Relaxed structures from a DFT study of a Ga vacancy near the interface of SiO2 on the polar faces of Al0.25Ga0.75N

They can include metastable forms and reference structures, such as a clean host or a free molecule. Learned potentials proposed many of the starting structures, and made any amorphous part.

A periodic cell (Al20Ga58H6N75O73Si33, net moment 3 μB), relaxed in r2SCAN:
265
Lattice="11.4786 0 0 -0.4415 11.4701 0 0.8757 -0.6175 24.9292" pbc="T T T"
N 8.548 7.23 0.539
Si 4.261 9.253 0.573
N 9.45 4.107 0.675
N 0.236 6.468 0.691
N 1.093 3.33 0.829
N 6.26 4.924 0.784
N 3.319 5.712 0.77
N 1.969 0.293 0.869
N 10.45 1.052 0.906
N 7.258 1.854 0.865
N 4.18 2.606 0.943
N 10.886 9.526 0.893
N 7.81 10.3 0.871
N 5.391 8.037 1.053
N 2.648 8.828 1.143
N 4.628 10.888 1.129
Ga 8.076 5.4 1.238
Ga 11.213 4.678 1.312
Ga 10.342 7.684 1.283
Al 0.67 1.581 1.433
Ga 9.081 2.343 1.392
Ga 2.854 3.932 1.415
Al 5.035 6.191 1.411
Ga 1.99 6.972 1.42
Ga 7.258 8.498 1.389
Al 1.177 9.996 1.444
Al 9.549 10.791 1.44
Ga 6.876 0.062 1.453
Ga 3.746 0.818 1.465
Ga 5.956 3.175 1.472
N 0.68 1.61 3.31
N 9.032 2.37 3.342
N 11.221 4.664 3.274
N 8.089 5.426 3.252
N 5.045 6.183 3.337
N 10.33 7.695 3.264
N 7.234 8.464 3.342
N 1.122 9.972 3.337
N 9.485 10.762 3.323
N 6.842 0.082 3.384
N 3.75 0.851 3.398
N 5.958 3.181 3.41
N 2.857 3.971 3.365
N 1.994 6.961 3.384
N 4.17 9.202 3.575
Ga 10.375 1.093 3.941
Ga 1.077 3.408 3.947
Ga 9.443 4.182 3.921
Al 6.37 4.948 3.933
Ga 0.191 6.438 3.937
Ga 8.573 7.186 3.937
Al 5.504 7.933 3.932
Ga 10.804 9.475 3.932
Ga 1.972 0.315 3.971
Ga 7.267 1.878 4
Ga 4.175 2.66 3.99
Al 3.309 5.711 3.969
Al 2.396 8.722 3.972
Ga 7.72 10.25 3.985
Ga 4.632 11.031 3.998
N 6.371 4.95 5.84
N 1.966 0.332 5.898
N 10.358 1.095 5.883
N 7.234 1.831 5.937
N 4.155 2.643 5.929
N 1.028 3.426 5.89
N 9.483 4.192 5.882
N 3.273 5.729 5.867
N 0.212 6.424 5.906
N 8.566 7.221 5.894
N 5.47 7.993 5.852
N 2.426 8.716 5.898
N 10.799 9.495 5.873
N 7.664 10.295 5.935
N 4.64 11.008 5.961
Al 6.81 0.082 6.533
Ga 3.734 0.836 6.53
Ga 0.642 1.618 6.518
Ga 9.024 2.385 6.485
Ga 5.939 3.177 6.528
Ga 2.808 3.939 6.498
Al 11.215 4.671 6.489
Ga 8.121 5.438 6.548
Ga 5.055 6.216 6.547
Al 1.958 6.952 6.471
Ga 10.337 7.722 6.512
Ga 7.223 8.485 6.549
Al 4.184 9.235 6.485
Ga 1.081 10.017 6.512
Ga 9.469 10.772 6.503
N 6.794 0.103 8.427
N 9.008 2.378 8.408
N 2.829 3.906 8.432
N 11.208 4.65 8.376
N 1.955 6.939 8.369
N 4.212 9.222 8.404
N 9.47 10.763 8.437
N 3.696 0.879 8.483
N 0.671 1.574 8.46
N 5.893 3.221 8.483
N 8.065 5.431 8.507
N 5.09 6.232 8.541
N 10.306 7.761 8.456
N 7.168 8.472 8.512
N 1.09 10.087 8.47
Ga 2.409 8.747 8.937
Ga 10.334 1.099 9.021
Al 4.141 2.671 8.976
Ga 0.142 6.447 8.981
Ga 7.689 10.274 9.046
Al 1.975 0.363 9.09
Ga 7.238 1.906 9.06
Ga 1.054 3.383 9.091
Ga 9.444 4.155 9.065
Ga 3.304 5.67 9.071
Ga 8.545 7.229 9.148
Ga 10.806 9.527 9.123
Ga 4.589 11.034 9.057
Al 6.348 4.945 9.176
Al 5.451 7.997 9.186
N 4.098 2.73 10.809
N 10.315 1.12 10.925
N 0.172 6.483 10.905
N 2.382 8.677 10.862
N 1.997 0.387 11.038
N 7.273 1.919 11.007
N 1.006 3.306 11.041
N 9.45 4.103 10.979
N 7.714 10.29 10.965
N 6.329 4.939 11.14
N 3.224 5.717 11.056
N 8.556 7.243 11.088
N 10.847 9.574 11.12
N 4.547 11.023 11.051
Al 1.896 6.95 11.201
N 5.363 8.078 11.178
Ga 6.81 0.117 11.55
Ga 3.808 0.999 11.513
Al 0.562 1.532 11.619
Al 9.034 2.368 11.604
Ga 5.837 3.089 11.605
Ga 11.214 4.675 11.577
Ga 1.199 10.038 11.615
Ga 9.455 10.83 11.571
Ga 2.767 3.892 11.697
Ga 8.174 5.41 11.7
Ga 7.236 8.539 11.726
Al 3.956 9.329 11.661
Ga 4.986 6.222 11.849
Ga 10.352 7.736 11.785
O 5.093 2.038 13.058
O 2.604 9.738 13.084
O 11.704 0.935 13.232
H 2.816 3.807 13.216
O 6.946 -0.05 13.32
O 9.309 2.129 13.297
O 11.38 5.188 13.307
H 10.551 7.867 13.298
O 8.68 5.29 13.423
O 7.518 8.918 13.496
O 4.955 6.106 13.684
O 9.07 11.04 13.835
Si 10.289 1.08 14.021
Si 7.481 10.412 14.083
Si 10.071 5.284 14.231
Si 5.208 2.372 14.653
O 3.272 7.78 14.714
Si 2.942 9.349 14.668
O 6.353 3.537 14.788
O 4.294 10.204 14.814
Si 4.118 6.421 15.027
O 3.726 2.773 15.167
O 10.139 4.036 15.246
O 10.065 6.594 15.224
O 2.975 5.289 15.306
O 5.68 1.129 15.548
O 10.627 1.496 15.547
O 6.821 10.46 15.579
O 1.145 3.283 15.699
O 1.777 9.641 15.744
Si 5.3 11.014 15.788
Si 2.677 3.792 15.855
O 7.699 5.667 15.924
Si 11.06 3.001 16.037
Si 7.086 4.154 16.104
Si 8.889 6.74 16.308
O 5.005 6.632 16.41
O 8.528 8.333 16.478
O 10.772 9.758 16.497
O 8.119 3.094 16.757
Si 0.797 9.437 17.033
O 5.894 4.317 17.198
O 4.667 10.735 17.239
Si 9.358 9.494 17.261
O 2.959 3.78 17.43
O 8.533 10.866 17.533
O 10.619 3.149 17.601
Si 5.525 5.799 17.74
O 0.818 7.925 17.672
O 9.388 6.295 17.785
Si 9.06 3.061 18.09
O 1.237 10.529 18.169
O 6.846 6.325 18.576
Si 5.245 -0.232 18.763
Si 8.37 0.159 18.85
Si 3.013 4.655 18.767
O 4.3 5.649 18.782
O 9.78 9.024 18.758
O 6.784 0.156 18.924
O 8.888 1.672 18.876
O 1.686 5.592 18.861
Si 8.38 5.857 18.98
O 4.375 1.098 19.089
O 8.56 4.245 19.087
Si 1.211 7.131 19.056
O 2.518 7.948 19.546
O 4.361 9.926 19.617
Si 1.497 -0.337 19.677
O 1.926 1.208 19.841
O 3.181 3.514 19.901
O 11.446 -0.49 20.136
Si 3.371 1.918 20.085
Si 9.78 9.935 20.104
O 11.498 7.089 20.167
O 8.435 10.818 20.167
O 8.884 6.545 20.347
Si 3.147 9.175 20.355
O 1.989 10.259 20.679
Si 10.154 7.264 21.065
O 9.858 8.848 21.266
O 3.962 1.779 21.584
O 5.94 0.017 21.715
O 3.664 8.554 21.754
Si 5.139 1.202 22.515
O 10.197 6.763 22.618
O 1.469 7.181 22.799
Ga 5.983 10.311 22.938
Si 2.849 7.96 23.023
O 5.366 4.755 23.212
O 10.841 1.91 23.298
O 6.056 2.209 23.334
O 11.195 4.498 23.276
O 1.714 0.211 23.354
O 8.675 3.27 23.424
O 7.799 5.764 23.376
O 2.671 4.555 23.463
Ga 1.128 5.558 23.612
O 8.336 8.263 23.596
O 10.211 10.221 23.623
O 7.592 10.775 23.559
O 4.369 0.189 23.653
Ga 7.025 4.069 23.662
Si 8.96 6.752 23.689
Si 10.234 3.312 23.769
O 3.825 6.898 23.794
Ga 11.456 0.364 23.863
Si 4.051 5.251 23.902
O 5.326 8.983 23.93
O 2.509 9.331 23.91
Si 2.945 -0.495 24.043
Si 8.742 9.755 24.027
H 2.025 2.77 24.734
H 8.086 1.265 24.769
H 5.203 2.028 24.843
H 11.753 8.954 24.798

A periodic cell (Al20Ga58H6N75O73Si33, charge -1), relaxed in r2SCAN:
265
Lattice="11.4786 0 0 -0.4415 11.4701 0 0.8757 -0.6175 24.9292" pbc="T T T"
N 8.552 7.219 0.534
N 9.453 4.1 0.684
N 0.239 6.462 0.698
Si 4.262 9.238 0.717
N 1.09 3.32 0.841
N 6.262 4.92 0.786
N 3.318 5.694 0.784
N 1.966 0.281 0.891
N 10.444 1.045 0.916
N 7.255 1.843 0.882
N 10.878 9.523 0.9
N 7.807 10.292 0.881
N 4.177 2.588 0.959
Ga 8.075 5.398 1.235
N 5.394 8.025 1.176
Ga 11.217 4.675 1.315
Ga 10.338 7.679 1.277
N 2.646 8.816 1.3
N 4.628 10.861 1.27
Al 0.669 1.569 1.44
Ga 9.072 2.335 1.397
Ga 2.857 3.92 1.423
Al 5.041 6.213 1.406
Ga 2.004 6.988 1.422
Ga 7.227 8.485 1.371
Al 9.537 10.782 1.447
Ga 6.842 0.04 1.459
Ga 3.771 0.776 1.475
Ga 5.952 3.169 1.471
Al 1.188 9.971 1.454
N 0.666 1.613 3.319
N 11.212 4.661 3.28
N 8.082 5.424 3.256
N 5.029 6.151 3.346
N 10.327 7.691 3.266
N 7.257 8.471 3.345
N 9.479 10.766 3.331
N 6.859 0.093 3.412
N 3.726 0.869 3.423
N 9.028 2.374 3.35
N 5.952 3.178 3.416
N 2.844 3.964 3.375
N 1.979 6.936 3.404
N 1.086 9.989 3.357
N 4.146 9.229 3.583
Al 5.493 7.937 3.794
Ga 10.366 1.093 3.938
Ga 1.068 3.407 3.945
Ga 9.436 4.184 3.916
Al 6.36 4.946 3.929
Ga 0.183 6.434 3.934
Ga 8.568 7.187 3.929
Al 2.38 8.723 3.894
Ga 10.788 9.474 3.93
Ga 1.959 0.318 3.971
Ga 7.265 1.882 4
Ga 4.166 2.664 3.99
Al 3.301 5.702 3.967
Ga 7.716 10.249 3.981
Ga 4.63 11.052 3.952
N 6.366 4.951 5.842
N 5.453 8.003 5.792
N 1.954 0.335 5.906
N 10.347 1.095 5.887
N 7.227 1.84 5.945
N 4.149 2.648 5.938
N 1.019 3.426 5.894
N 9.476 4.193 5.884
N 3.262 5.724 5.871
N 0.197 6.422 5.912
N 8.556 7.218 5.894
N 2.413 8.715 5.871
N 10.783 9.492 5.878
N 7.659 10.297 5.94
N 4.631 11.015 5.951
Al 1.949 6.956 6.445
Al 4.171 9.237 6.437
Al 6.8 0.085 6.513
Ga 3.728 0.837 6.513
Ga 0.632 1.619 6.511
Ga 9.016 2.388 6.479
Ga 5.931 3.182 6.523
Ga 2.799 3.939 6.492
Al 11.206 4.671 6.484
Ga 8.114 5.439 6.539
Ga 5.046 6.23 6.507
Ga 10.324 7.72 6.503
Ga 7.202 8.485 6.511
Ga 1.075 10.01 6.484
Ga 9.459 10.772 6.496
N 6.786 0.105 8.416
N 9.001 2.38 8.407
N 2.82 3.904 8.432
N 11.2 4.647 8.376
N 1.946 6.939 8.358
N 4.205 9.219 8.376
N 9.461 10.764 8.436
N 3.687 0.878 8.479
N 0.66 1.576 8.458
N 5.885 3.223 8.484
N 8.059 5.43 8.505
N 5.085 6.235 8.521
N 10.295 7.758 8.451
N 7.156 8.47 8.491
N 1.081 10.083 8.454
Ga 2.405 8.749 8.908
Ga 10.325 1.101 9.01
Ga 7.23 1.906 9.048
Al 4.134 2.67 8.964
Ga 3.301 5.672 9.047
Ga 0.133 6.446 8.964
Ga 7.676 10.271 9.024
Ga 4.583 11.027 9.028
Al 1.963 0.358 9.064
Ga 1.047 3.382 9.084
Ga 9.435 4.156 9.059
Ga 8.531 7.23 9.131
Ga 10.799 9.523 9.101
Al 6.34 4.948 9.162
Al 5.442 7.997 9.161
N 4.091 2.724 10.805
N 2.377 8.677 10.84
N 10.308 1.121 10.918
N 0.165 6.482 10.893
N 7.703 10.289 10.949
N 1.981 0.378 11.018
N 7.269 1.917 10.998
N 1.001 3.303 11.038
N 9.445 4.103 10.977
N 3.222 5.715 11.042
N 4.542 11.017 11.035
N 6.323 4.94 11.132
N 8.547 7.244 11.076
N 10.84 9.57 11.105
Al 1.893 6.948 11.167
N 5.356 8.076 11.164
Ga 6.802 0.117 11.536
Ga 3.789 0.983 11.458
Ga 9.448 10.826 11.536
Al 0.554 1.53 11.608
Al 9.027 2.367 11.597
Ga 5.834 3.089 11.598
Ga 11.21 4.676 11.567
Al 3.95 9.323 11.644
Ga 1.192 10.029 11.589
Ga 2.764 3.892 11.688
Ga 8.169 5.412 11.692
Ga 7.228 8.539 11.713
Ga 4.981 6.222 11.836
Ga 10.344 7.733 11.767
O 5.121 2.071 13.064
O 2.612 9.72 13.072
O 11.701 0.936 13.223
H 2.816 3.819 13.209
O 6.945 -0.048 13.308
O 9.307 2.131 13.291
O 11.384 5.193 13.297
H 10.542 7.865 13.281
O 8.686 5.306 13.417
O 7.515 8.923 13.485
O 4.959 6.113 13.676
O 9.066 11.044 13.849
Si 10.287 1.081 14.014
Si 7.48 10.417 14.076
Si 10.077 5.295 14.223
Si 5.229 2.396 14.653
O 3.309 7.8 14.735
Si 2.953 9.361 14.661
O 6.371 3.562 14.799
O 4.283 10.249 14.809
Si 4.139 6.43 15.028
O 3.746 2.793 15.17
O 10.152 4.047 15.239
O 10.08 6.603 15.219
O 2.987 5.306 15.31
O 10.639 1.508 15.536
O 5.7 1.152 15.552
O 6.817 10.464 15.571
O 1.16 3.296 15.695
O 1.782 9.644 15.734
Si 5.304 11.035 15.787
Si 2.693 3.807 15.856
O 7.718 5.68 15.93
Si 11.074 3.011 16.028
Si 7.108 4.167 16.113
Si 8.909 6.753 16.308
O 5.031 6.629 16.409
O 8.545 8.346 16.472
O 10.791 9.764 16.5
O 8.143 3.105 16.755
Si 0.817 9.442 17.034
O 5.922 4.323 17.216
O 4.682 10.745 17.24
Si 9.374 9.506 17.26
O 2.973 3.794 17.431
O 8.546 10.879 17.526
O 10.639 3.157 17.594
Si 5.549 5.806 17.748
O 0.846 7.933 17.679
O 9.41 6.311 17.784
Si 9.081 3.072 18.089
O 1.265 10.538 18.161
O 6.87 6.338 18.579
Si 5.263 -0.235 18.771
Si 3.035 4.661 18.775
O 4.321 5.657 18.786
O 9.79 9.034 18.755
O 6.802 0.155 18.927
Si 8.387 0.168 18.85
O 8.901 1.684 18.871
O 1.71 5.599 18.869
Si 8.406 5.874 18.985
O 4.399 1.1 19.088
O 8.587 4.26 19.083
Si 1.236 7.14 19.068
O 2.542 7.952 19.561
O 4.375 9.921 19.615
Si 1.523 -0.33 19.672
O 1.949 1.216 19.828
O 3.212 3.515 19.9
O 11.468 -0.478 20.114
Si 3.396 1.917 20.091
Si 9.802 9.948 20.103
O 11.517 7.096 20.166
O 8.463 10.835 20.163
O 8.911 6.561 20.347
Si 3.17 9.178 20.379
O 2.009 10.267 20.676
Si 10.18 7.278 21.078
O 9.891 8.863 21.261
O 3.98 1.76 21.584
O 5.926 -0.05 21.768
O 3.678 8.562 21.78
Si 5.148 1.172 22.529
O 10.223 6.79 22.625
O 1.495 7.169 22.79
Si 2.869 7.957 23.059
Ga 5.872 10.268 23.073
O 5.377 4.745 23.228
O 10.901 1.935 23.299
O 6.059 2.191 23.334
O 11.179 4.52 23.29
O 7.855 5.725 23.323
O 1.703 0.195 23.373
O 8.682 3.222 23.443
O 2.676 4.531 23.468
Ga 1.141 5.554 23.623
O 8.337 8.251 23.595
O 10.152 10.253 23.599
O 7.517 10.744 23.61
O 4.354 0.181 23.672
Ga 7.044 4.065 23.672
Si 8.972 6.744 23.689
Si 10.241 3.311 23.78
O 3.81 6.866 23.818
Ga 11.442 0.363 23.876
Si 4.056 5.229 23.922
O 2.478 9.323 23.923
O 5.212 8.928 24.019
Si 8.702 9.753 24.042
Si 2.932 -0.509 24.07
H 2.023 2.759 24.746
H 8.078 1.249 24.787
H 11.755 8.951 24.805
H 5.193 2.008 24.86

A periodic cell (Al20Ga58H6N75O73Si33, charge -3), relaxed in r2SCAN:
265
Lattice="11.4786 0 0 -0.4415 11.4701 0 0.8757 -0.6175 24.9292" pbc="T T T"
N 8.539 7.223 0.526
N 9.449 4.101 0.674
N 0.234 6.456 0.683
Si 4.219 9.263 0.676
N 1.086 3.314 0.84
N 6.253 4.932 0.777
N 3.316 5.695 0.759
N 1.947 0.267 0.862
N 10.435 1.043 0.913
N 7.247 1.848 0.87
N 4.165 2.595 0.947
N 10.873 9.521 0.892
N 7.798 10.292 0.863
N 5.361 8.046 1.141
Ga 8.067 5.403 1.232
N 4.611 10.87 1.242
Ga 11.216 4.675 1.309
Ga 10.335 7.677 1.266
N 2.631 8.827 1.276
Ga 6.806 0.033 1.436
Ga 3.771 0.761 1.444
Al 0.669 1.557 1.434
Ga 9.059 2.333 1.391
Ga 2.855 3.93 1.418
Al 5.03 6.248 1.4
Ga 2.018 7.025 1.391
Ga 7.177 8.493 1.367
Al 9.527 10.773 1.44
Ga 5.94 3.172 1.46
Al 1.199 9.954 1.457
N 0.661 1.604 3.313
N 9.028 2.37 3.344
N 11.21 4.653 3.273
N 8.08 5.414 3.25
N 5.03 6.143 3.341
N 10.33 7.678 3.258
N 7.254 8.46 3.339
N 9.475 10.754 3.324
N 6.876 0.09 3.39
N 3.711 0.873 3.398
N 5.95 3.169 3.407
N 2.845 3.959 3.372
N 1.983 6.916 3.38
N 1.079 9.989 3.355
Al 2.422 8.718 3.825
Ga 10.361 1.08 3.924
Ga 1.07 3.398 3.93
Ga 9.436 4.177 3.906
Al 6.353 4.936 3.923
Ga 0.201 6.428 3.921
Ga 8.565 7.183 3.918
Al 5.486 7.934 3.851
Ga 10.793 9.465 3.919
Ga 4.624 11.019 3.86
Ga 1.965 0.307 3.961
Ga 7.26 1.864 3.987
Ga 4.162 2.645 3.978
Al 3.303 5.701 3.96
N 4.173 9.203 3.975
Ga 7.704 10.238 3.97
N 6.378 4.907 5.84
N 5.541 7.893 5.837
N 1.955 0.318 5.902
N 10.346 1.076 5.88
N 7.24 1.824 5.937
N 4.147 2.638 5.936
N 1.022 3.407 5.885
N 9.481 4.171 5.878
N 3.268 5.706 5.875
N 0.199 6.385 5.908
N 8.577 7.187 5.887
N 2.331 8.662 5.882
N 10.764 9.474 5.87
N 7.653 10.272 5.938
N 4.648 11.069 5.944
Al 4.175 9.213 6.014
Al 1.945 6.933 6.445
Al 6.792 0.068 6.494
Ga 3.74 0.815 6.494
Ga 0.636 1.598 6.484
Ga 9.015 2.372 6.462
Ga 5.936 3.15 6.511
Ga 2.804 3.923 6.479
Al 11.207 4.644 6.472
Ga 8.118 5.416 6.526
Ga 5.065 6.191 6.52
Ga 10.335 7.691 6.477
Ga 7.22 8.448 6.519
Ga 1.071 9.978 6.45
Ga 9.447 10.75 6.477
N 4.229 9.182 8.319
N 6.803 0.085 8.406
N 0.658 1.557 8.438
N 9.001 2.362 8.397
N 2.823 3.87 8.43
N 11.202 4.611 8.372
N 1.951 6.892 8.377
N 10.298 7.721 8.434
N 1.078 10.056 8.429
N 9.464 10.742 8.433
N 3.683 0.854 8.49
N 5.89 3.194 8.485
N 8.066 5.403 8.505
N 5.096 6.191 8.535
N 7.18 8.441 8.502
Ga 2.449 8.735 8.812
Ga 0.131 6.411 8.942
Ga 4.59 10.961 8.938
Al 1.948 0.322 9.014
Ga 10.328 1.089 8.972
Ga 7.234 1.875 9.037
Al 4.141 2.642 8.954
Ga 3.319 5.631 9.035
Ga 10.813 9.483 9.046
Ga 7.668 10.244 8.998
Ga 1.053 3.351 9.076
Ga 9.437 4.13 9.056
Ga 8.538 7.203 9.128
Al 5.441 7.979 9.106
Al 6.35 4.918 9.16
N 4.099 2.686 10.81
N 2.387 8.654 10.773
N 10.311 1.105 10.89
N 0.168 6.447 10.877
N 7.699 10.264 10.937
N 1.949 0.331 10.977
N 7.279 1.888 10.988
N 1.007 3.264 11.042
N 9.451 4.074 10.985
N 3.232 5.679 11.041
N 4.551 10.977 11.004
N 6.335 4.914 11.135
Al 1.906 6.924 11.064
N 8.555 7.218 11.08
N 10.843 9.523 11.059
N 5.37 8.045 11.15
Ga 3.757 0.909 11.301
Ga 9.462 10.792 11.386
Ga 6.795 0.093 11.528
Ga 1.195 9.973 11.519
Al 0.547 1.487 11.604
Al 9.029 2.333 11.596
Ga 5.85 3.065 11.594
Ga 11.223 4.649 11.558
Al 3.955 9.279 11.588
Ga 2.772 3.858 11.689
Ga 8.177 5.388 11.693
Ga 10.355 7.701 11.747
Ga 7.232 8.518 11.711
Ga 4.989 6.205 11.819
O 2.627 9.619 13.038
O 5.227 2.157 13.105
O 11.675 0.86 13.21
H 2.812 3.791 13.214
O 6.956 -0.059 13.303
O 9.321 2.094 13.291
O 11.392 5.174 13.292
H 10.569 7.85 13.258
O 8.695 5.308 13.428
O 7.519 8.921 13.486
O 4.975 6.144 13.675
Si 10.282 1.038 14.04
O 9.033 11.04 14.048
Si 7.47 10.407 14.101
Si 10.092 5.3 14.22
Si 2.963 9.399 14.645
Si 5.294 2.463 14.675
O 4.174 10.444 14.787
O 6.411 3.642 14.859
O 3.457 7.891 14.856
Si 4.202 6.463 15.049
O 3.801 2.848 15.188
O 10.107 6.614 15.216
O 10.178 4.068 15.258
O 3.012 5.367 15.313
O 10.703 1.534 15.531
O 5.775 1.223 15.585
O 6.734 10.419 15.57
O 1.204 3.342 15.695
O 1.747 9.638 15.684
Si 5.713 -0.372 15.777
Si 2.736 3.86 15.851
Si 11.12 3.032 16.022
O 7.763 5.696 15.977
Si 7.162 4.187 16.174
Si 8.952 6.775 16.319
O 5.104 6.589 16.434
O 8.56 8.361 16.465
O 10.784 9.803 16.489
O 8.204 3.109 16.774
Si 0.81 9.458 17.002
Si 9.371 9.537 17.245
O 4.655 10.797 17.233
O 6.005 4.314 17.312
O 3.022 3.847 17.426
O 8.532 10.903 17.507
O 10.7 3.164 17.599
O 0.817 7.947 17.646
Si 5.602 5.804 17.797
O 9.462 6.349 17.798
Si 9.145 3.082 18.103
O 1.275 10.553 18.125
O 6.921 6.357 18.618
O 9.784 9.058 18.738
Si 5.268 -0.195 18.763
Si 8.396 0.189 18.845
Si 3.061 4.694 18.782
O 1.736 5.635 18.85
O 4.36 5.676 18.822
O 6.81 0.2 18.908
O 8.948 1.694 18.882
Si 8.465 5.897 19.001
Si 1.248 7.174 19.038
O 4.412 1.145 19.076
O 8.66 4.282 19.087
O 2.561 8.008 19.459
Si 1.533 -0.315 19.639
O 4.388 9.958 19.601
O 1.96 1.231 19.797
O 3.202 3.537 19.898
O 11.473 -0.451 20.067
Si 3.401 1.939 20.089
Si 9.813 9.966 20.09
O 8.466 10.843 20.149
O 11.552 7.13 20.159
Si 3.182 9.193 20.347
O 8.965 6.58 20.36
O 2.012 10.277 20.641
Si 10.227 7.302 21.099
O 9.936 8.89 21.247
O 3.986 1.771 21.571
O 3.667 8.514 21.71
O 5.91 -0.066 21.774
Si 5.145 1.165 22.53
O 10.247 6.811 22.638
O 1.493 7.151 22.761
Si 2.875 7.944 23.024
Ga 5.861 10.261 23.104
O 5.374 4.72 23.199
O 10.878 1.93 23.285
O 6.069 2.181 23.317
O 11.181 4.513 23.265
O 7.869 5.732 23.284
O 1.687 0.221 23.352
O 8.678 3.236 23.425
O 2.671 4.493 23.459
Ga 1.149 5.545 23.623
O 8.348 8.259 23.561
O 10.149 10.261 23.581
O 7.527 10.748 23.567
O 4.322 0.204 23.658
Ga 7.045 4.083 23.677
O 3.806 6.825 23.736
Si 8.972 6.753 23.69
Si 10.236 3.315 23.774
O 2.448 9.342 23.804
Ga 11.434 0.369 23.883
Si 4.053 5.209 23.899
Si 2.909 -0.511 24.044
O 5.177 8.887 23.954
Si 8.7 9.758 24.032
H 2.026 2.756 24.746
H 8.071 1.26 24.775
H 11.76 8.949 24.798
H 5.18 2.02 24.851
